Calculated properties

formula & symmetry & case & theory & result \\
\hline
cubic platinum dialuminide & Fm$\bar{3}$m & bound N–vacancy pair, with the vacancy on the Al site,, N–Al coordination number 4, V_Al rearranged to V_Pt + Pt_Al & r2SCAN & shortest N-Al distance 1.90 Å; distance of N from the nearest ideal Pt site (a vacated one) 1.02 Å \\
interstitial N at the Σ5 (210)[001] symmetric tilt grain boundary in CsCl-type NiAl & - & 1.36 solute atoms per nm² & r2SCAN & shortest N-Al distance 1.87 Å; shortest N-Ni distance 2.03 Å; Bader charge of the N solute -2.43 e; expansion normal to the boundary, relative to the clean one 0.06 Å \\